Calculated properties

Crystal; Space group; Case; Functional; Remark; Result
TiMoTe4; P-3m1; I substituting for Te (site 1 of 4), 1 in 24; r²SCAN+rVV10; doubtful: two programs disagree under rev-vdW-DF2; c-axis length 28.17 Å
IrPt; -; (001) slab, approx. thickness 8 Å, Rh instead of the outermost Ir; PBEsol; -; "nearest-neighbor distance averaged over all atoms 2.673 Å; vertical distance between the top and bottom atoms 5.684 Å; substituent–host NN distance in the slab 2.663 Å"
NbW6Mo5; Immm; V_Mo⁰ defect (site 1 of 3), 24-atom simulation cell; r2SCAN; -; "mean radial displacement of the defect's first coordination shell (positive outward) -0.022 Å; largest host-atom relaxation distance 0.027 Å"
SrIr2Ge2; I4/mmm; -; PBEsol; -; E_f -0.65 eV/atom
UPtSn; P-62m; -; r2SCAN; -; "DOS within ~0.2 eV of EF 0.835 states/eV per atom; spin polarization ratio near the Fermi energy 62.12 %; max. atomic spin moment ms 2.628 μ_B"
LaCoGa6; P4/mmm; La_Co⁰ defect, 32-atom simulation cell; HSE06; -; DOS within ~0.4 eV of EF 0.326 states/eV per atom
Sn3Si2; Cm; V_Sn⁰ defect (site 1 of 6), 30-atom simulation cell; PBEsol; -; DOS within ~0.4 eV of EF 0.244 states/eV per atom
KLaSiSe4; P21; neutral Se vacancy (site 2 of 4), 28-atom cell; TASK; -; "calculated largest Eg near the Fermi energy 2.827 eV; calculated ε(lowest unoccupied) − ε(highest occupied) 2.827 eV"